PtAl2 (platinum dialuminide) (space group Fm-3m, #225), fluorite lattice, pulled along [111], free to deform laterally and in shear | DFT (r2SCAN) (remark: past the first instability in r2SCAN) | bond distance r_Pt–Al (bond with the largest elongation, ε_tensile = 32.5%): 3.262 angstrom | bond distance r_Pt–Al (bond with the largest elongation, ε_tensile = 35%): 3.348 angstrom | bond distance r_Pt–Al (bond with the largest elongation, ε_tensile = 37.5%): 3.434 angstrom